Simulation summary

[r2SCAN+rVV10 shifted to the HSE06 gap] tetragonal ordered MgSn0.5Si0.5As2 [I-4]: calculated blueshift of the absorption onset from the bandgap = 0.10 eV, photon energy hν at the 10 per micron onset of direct absorption = 2.56 eV, direct optical absorption coefficient α at λ = 589 nm = 2.4 per μm, theoretical maximum power conversion efficiency of a 0.5 μm thick solar cell from direct absorption = 22.0 %
[r²SCAN] orthorhombic In3Nb2Ti3 [Immm]: Ti 3d projected DOS at the Fermi level (states/eV per Ti atom) = 0.83, Nb 4d projected DOS at the Fermi level (states/eV per Nb atom) = 0.73, In 5s projected DOS at the Fermi level (states/eV per In atom) = 0.014, In 5p projected DOS at the Fermi level (states/eV per In atom) = 0.15
[r2SCAN+rVV10] CsRa2I5 [Immm]: effective electron mass in the b direction = 0.57 m_e, electron effective mass along a = 0.60 m_e, c-axis electron effective mass = 0.97 m_e
[r²SCAN] monoclinic AlPt2Ti [C2/m]: cell volume per atom = 15.0 Å³/atom
[HSE06] triclinic C10H10Cl6OZr [P-1]: calculated band gap = 3.68 eV
[r²SCAN] La6Si2ON [Fm-3m]: calculated band gap = 0.00 eV
[r2SCAN+U] trigonal F9Mg2Tl3V [P-3m1]: spin splitting between the valence band edges = 2.56 eV, opposite-spin conduction band edge above the CBM = 0.08 eV
[r2SCAN+rVV10] monoclinic AuIr2La6Te3 [C2/m]: La 5d projected DOS at the Fermi level (states/eV per La atom) = 0.85, La 4f projected DOS at the Fermi level (states/eV per La atom) = 0.090, Ir 5d projected DOS at the Fermi level (states/eV per Ir atom) = 0.11, Au 5d projected DOS at the Fermi level (states/eV per Au atom) = 0.027, Te 5s projected DOS at the Fermi level (states/eV per Te atom) = 0.012, Te 5p projected DOS at the Fermi level (states/eV per Te atom) = 0.20
[r²SCAN] orthorhombic Ni3Pd3Sc2 [Pmmm]: cell volume per atom = 14.1 Å³/atom
[r²SCAN] orthorhombic ordered Na2ZnGe0.5Si0.5 [Amm2]: onset of interband transitions = 0.32 eV, fraction of incident sunlight absorbed by an opaque specimen = 56 %, luminous transmittance of a 10 nm thick film = 18 %, spectral width of the indefinite-permittivity range = 0.00 eV, ⟨ε2^inter⟩ (800–2500 nm) = 3.7
[r2SCAN+rVV10] CaAl2Si2-type As2BaCd2: ratio of bulk modulus to shear modulus = 1.74, longitudinal speed of sound = 3.87 km/s, transverse sound velocity = 2.20 km/s, average elastic wave velocity vm = 2.45 km/s, Debye characteristic temperature = 242 K, minimum lattice thermal conductivity = 0.51 W/m·K
[r2SCAN+U] Ag7CrF12 [R-3]: relative change in magnetic moment per unit volumetric strain, (dM/M)/(dV/V) = -0.26, bulk modulus −V(∂P/∂V) = 47.4 GPa